At the r2SCAN+rVV10 level, a free-standing (010) film of 6 cation layers cut from monoclinic (P21/c) Hf0.5Zr0.5O2 (Hf and Zr in alternate planes, with 2 × (O added as a peroxide) on each face per 27 Å² cell) (remark: not checked against measurements; the k-mesh can miss a band edge) shows an electron affinity (EA) based on the bulk conduction band edge, averaged over the top and bottom surfaces of 3.91 eV.

At the RPBE//rev-vdW-DF2 level, cubic Al₄Cu₉ (P4̄3m) (remark: not checked against measurements) shows a harmonic ΔG of formation at 200 °C of -0.211 eV atom⁻¹, a harmonic ΔG of formation at 300 °C of -0.211 eV atom⁻¹ and a harmonic ΔG of formation at 400 °C of -0.212 eV atom⁻¹.